{"formula": "Ca2CoCu2O5", "sg": "Cmmm", "xc": "MACE-MPA-0 (machine-learned potential)", "remark": "doubtful: the cell and its end members may not have kept one structure", "mixing enthalpy with respect to Cmmm Ca2Cu3O5 and Cmmm Ca2Co3O5 [meV atom⁻¹]": 2.675}